Crystal & Space group & System & Theory & Remark & Result \\
\hline
Ta & Im-3m & Ni migration by the vacancy mechanism, on Ta's site, paired with a vacancy of Ta & RPBE on r2SCAN geometries & not checked against measurements & migration barrier (in all three dimensions) 1.28 eV; top of the highest hop in which the guest moves (above the lowest guest-vacancy pair) 1.28 eV; solute-vacancy binding energy (positive if they attract) 0.38 eV \\
clean ruthenium (0001) surface & - & HfCl4 adsorbed on a full inhibitor layer of trichloro(propyl)silane (bound by Si(nPr)Cl3 → SiC3H7Cl* + 2 Cl*; 1.3 per nm²), 1.57 nm² cell & transition-state theory on rev-vdW-DF2//r2SCAN+rVV10 & not checked against measurements; the inhibitors move aside, over an unknown barrier; with estimated vibrations & Arrhenius activation energy of molecular desorption (250 °C) 1.93 eV; log10 of the rate constant of molecular desorption in s⁻¹ (150 °C) -5.4; log10 of the rate constant of molecular desorption in s⁻¹ (250 °C) -1.0; log10 of the rate constant of molecular desorption in s⁻¹ (350 °C) 2.0 \\